With r2SCAN+rVV10, we obtain for W2MoSe2S4 [#156] a hole mass (in the ab plane) of 0.54 m_e and a hole mass (along c) of 9.8 m_e.
With r2SCAN+rVV10, we obtain for C14H13CuN5O2 [P-1] a distance to the next valence band of its spin of 0.06 eV.
Calculations on LiTlHg2S4 [#121] with r2SCAN+rVV10 yield a volume of 24 Å³/atom.
With r2SCAN meta-GGA, we obtain for MnFe2ZnC [#123] a plasma frequency of 2.04 eV, a rms Fermi velocity of 1.94 ×10⁵ m/s, a resistivity times mean free path of 25.3 ×10⁻¹⁶ Ω m², a lowest plasma frequency of 1.84 eV, a highest plasma frequency of 2.39 eV and a resistivity times mean free path along best axis of 19.9 ×10⁻¹⁶ Ω m².